r²SCAN+rVV10 run on Ag8Cd4FeSn3Se12S4 (space group Cm) finished: bulk modulus B = 55 GPa
r²SCANh run on Hg2ZnTe3 (space group Cc) finished: theoretical band gap = 0.66 eV
r²SCAN+rVV10 run on LiCuIn2Se4 (space group I-4) finished: mean atomic volume = 24.9 Å^3/atom
r²SCAN+rVV10 run on Zr3Se3S (space group Cm) (remark: the magnetic order is undecided) finished: magnetic moment = 0.05 μ_B/atom
HSE06 (on a learned potential's structures, which DFT didn't relax again where its forces were small, with any size correction from that potential's own relaxations, and in HSE06's lattice) run on chromium tantalate (space group I4_1md) finished: HSE06 hydrogen interstitial migration energy for three-dimensional diffusion = 1.122 eV
r²SCAN+DMFT at 600 K with a fixed double counting run on τ-MnAl (space group P4/mmm), double counting: fixed, kelvin: 600 finished: magnetic-ion contribution to the states at the poorer edge of the DMFT gap (0 if there is no gap or a wide band sets it) = 0.00 %
RPBE run on Pd5S2(31-1) surface (space group C2/c) finished: workfunction = 4.82 eV
HSE06 run on ScInTe3 (space group R3m) finished: theoretical band gap = 0.97 eV